{"formula": "Cu thermal ALD process [CuCl]3/B2H6 on Cu(111)", "case": "doses: 10 Pa for 2 s then 100 Pa for 10 s, with 5 s purges", "xc": "a mean-field microkinetic model on optB88-vdW//rev-vdW-DF2 (worse than guessing on published processes)", "remark": "this model missed its lab check; growth may be false or begin too cold, as the functionals may put it too far downhill; self-limited growth", "net number of Cu atoms deposited per unit area per cycle at 100 °C [atoms/nm²]": 7.3}